Simulation summary

Ge5Si2C (Cmm2), neutral Ge vacancy (site 3 of 3), 32-atom cell
functional: HSE06
density of electronic states g(E) within roughly 0.4 eV on either side of the Fermi level: 0.183 states/eV per atom

MoPt5 (P-62m), neutral Pt vacancy (next to 3 Mo and 9 Pt), 36-atom cell
functional: PBEsol
density of electronic states g(E) within roughly 0.4 eV on either side of the Fermi level: 1.014 states/eV per atom

orthorhombic Cu₃SbSe₄ (Pmn2₁), Bi_{Se} defect (site 1 of 3), 1/16 substitution
functional: MS-B86bl
density of electronic states g(E) within roughly 0.4 eV on either side of the Fermi level: 0.420 states/eV per atom

monoclinic Nb₃MoCo₈ (Cm)
functional: HSEsol
density of electronic states g(E) within roughly 0.4 eV on either side of the Fermi level: 0.887 states/eV per atom

Pd2Ni2AgIn5 (P3m1)
functional: LDA
density of electronic states g(E) within roughly 0.4 eV on either side of the Fermi level: 0.436 states/eV per atom

cubic BaInBi₄ (F-43m), Mg_{In} defect, 1/4 substitution
functional: PBEsol
remark: doubtful
density of electronic states g(E) within roughly 0.4 eV on either side of the Fermi level: 0.583 states/eV per atom

cubic Sr₂ZrAlO₆ (Fm-3m), Mo_{Zr} defect, 1/4 substitution
functional: rev-vdW-DF2
density of electronic states g(E) within roughly 0.4 eV on either side of the Fermi level: 0.317 states/eV per atom

monoclinic Zr₂Ta₄C₅Si (Pm), Mn_{Ta} defect (6-fold site), 1/8 substitution
functional: PBEsol
density of electronic states g(E) within roughly 0.4 eV on either side of the Fermi level: 0.370 states/eV per atom
spin polarization ratio near the Fermi energy: 5.65 %
net μ_spin per cell: 2.212 μB
largest single-site spin moment (m_max): 2.268 μB

trigonal TaWN (P3m1), Nᵢ⁰ defect, 27-site supercell
functional: PBEsol
density of electronic states g(E) within roughly 0.4 eV on either side of the Fermi level: 0.564 states/eV per atom

rhombohedral Ag₆TeO₈ (R-3), Hᵢ⁰ defect, 30-site supercell
functional: r²SCAN
density of electronic states g(E) within roughly 0.4 eV on either side of the Fermi level: 0.330 states/eV per atom

SrCa7 (Fm-3m), Na substituting for Sr, 1 in 4
functional: HSE06
density of electronic states g(E) within roughly 0.4 eV on either side of the Fermi level: 0.907 states/eV per atom

tetragonal LaZnNiGe₂ (I-4m2)
functional: PBEsol
density of electronic states g(E) within roughly 0.4 eV on either side of the Fermi level: 0.321 states/eV per atom